Q: What does LDA give for orthorhombic Al2GaP2As in Imm2?
A: The calculated smallest direct gap is 1.445 eV.

Task: estimate the PBE0 result for hexagonal potassium phosphide (K3P) in P63/mmc (+5.4% shear strain between [1-100] and [0001]).
Answer: calculated smallest direct gap 1.596 eV

Task: estimate the HSE06@PBE result for Cs3Tl2Cl5 in P4/mmm.
Answer: calculated smallest direct gap 4.731 eV

Task: estimate the optB88-vdW result for trigonal ordered Ge0.5Si0.5O2 in P321.
Answer: calculated smallest direct gap 3.908 eV

Q: What does SCAN give for monteponite (cadmium oxide) (at 4 GPa) (remark: doubtful: the gap is so narrow that the bands may be crossed or inverted)?
A: The calculated smallest direct gap is 1.587 eV.
Experimentally, CdO (Fm-3m) at ambient pressure has a smallest direct gap of 2.28 eV.

Task: estimate the HSE06@PBE result for TaO2F in P4/mmm (-3.6% uniaxial strain along [001]).
Answer: calculated smallest direct gap 4.296 eV
As measured, unstrained TaO2F (Pm-3m) has an optical gap of 4.1 eV (powder, diffuse reflectance).

Task: estimate the LDA result for monoclinic ordered PtS1.25Se0.75 in Cm.
Answer: calculated smallest direct gap 0.833 eV

Q: What does r2SCAN+D3(BJ) give for hexagonal GaInSeTe in P-6m2?
A: The calculated smallest direct gap is 0.727 eV.